Computed values

According to optPBE-vdW, monoclinic ordered Ga0.4Al0.3In0.3P0.4Sb0.6 (#8) (remark: doubtful: it includes the strain energy of another functional's geometry) has an enthalpy of mixing ΔH_mix from the R3m end members Ga2Al3P2Sb3 and Ga2In3P2Sb3 of -0.528 meV per atom.
According to DFT-HSE06, monoclinic ordered Ga0.4Al0.5In0.1P0.4Sb0.6 (#8) (remark: doubtful: it includes the strain energy of another functional's geometry) has an enthalpy of mixing ΔH_mix from the R3m end members Ga2Al3P2Sb3 and Ga2In3P2Sb3 of 8.640 meV per atom.